DFT results

formula & symmetry & case & method & remark & top zone-centre optical mode [cm⁻¹] \\
\hline
Ca4GeTe5 & I4/mmm & - & r²SCAN & without LO-TO splitting & 191 \\
Nb5Fe & Cmmm & lattice parameters set to V5Fe values & PBEsol & without LO-TO splitting & 393 \\
SnGe3Si6 & I-4m2 & - & optB88-vdW & without LO-TO splitting & 448 \\
Pt2B & Pnnm & - & PET-OMat-S (machine-learned potential) & without LO-TO splitting & 595 \\